Simulation summary

*SiH₂Cl → *SiHCl + *H over Mo(110)
functional: rev-vdW-DF2
remark: this method missed its lab check
activation barrier relative to the adsorbed reactant: 0.12 eV

the reaction CH3CH2OH* → CH2CH2OH* + H* on Ru(0001)
functional: RPBE//rev-vdW-DF2
activation barrier relative to the adsorbed reactant: 0.87 eV
E_TS − E(gas-phase reactant): 0.84 eV